First-principles data

Compound, Space group, System, Functional, Result
TeSe5, C2, ε_biax = +1.5% in the (010) plane, DFT (r2SCAN), calculated lowest direct band-gap energy E_dir 0.450 eV
YScV2O6, P-3m1, -, DFT (PBE), density of states N(E) averaged over approximately E_F ± 0.2 eV 0.319 states/eV per atom; spin polarisation in the vicinity of the Fermi level 50.48 %; largest local magnetic moment (spin contribution) 1.484 μ_B